Calculated properties

With TASK, we obtain for an O vacancy near the interface of amorphous La2O3 on amorphous SiO2 (3.1 Å into the amorphous La2O3 from interface 1) (remark: one site in one model; a lower structure may be missing; the same calculation in HSE06 missed its lab check) a thermodynamic charge-state transition energy (+2/+1) measured from the valence band top of amorphous La2O3 of 3.49 eV.